Simulation summary

| compound | system | method | remark | C_Q(¹⁷O) [MHz] |
|---|---|---|---|---|
| amorphous InGaZnO₄ cooled from the melt at 270 K/ps | O atom (bonded to 1 In and 2 Ga at 1.92 to 2.17 Å), no defects, quench #8 | LAK on r2SCAN geometries | such values missed their lab check; a learned potential made the glass | 2.77 |